{"compound": "Nb3Ni", "space_group": "Cmmm", "method": "r2SCAN meta-GGA", "Nb 4d PDOS at E_F (states/eV/Nb atom)": 0.78, "Ni 3d PDOS at E_F (states/eV/Ni atom)": 0.46}
{"compound": "Pa2S5", "space_group": "C2/c", "method": "r2SCAN meta-GGA", "distance to the convex hull [meV/atom]": 0.0, "cohesive energy of the solid [eV atom⁻¹]": 5.70, "mass density [g cm⁻³]": 6.70, "SOC-corrected formation energy [eV atom⁻¹]": -1.781}